Compound  System  Functional  Remark  Transition level below conduction band (+2/0, between each charge's most stable site) [eV]
an O vacancy in amorphous In-Ga oxide (In:Ga = 2:1)  180-atom sample no. 2  DD-PBE0  a learned potential made the glass; not checked against measurements  -0.11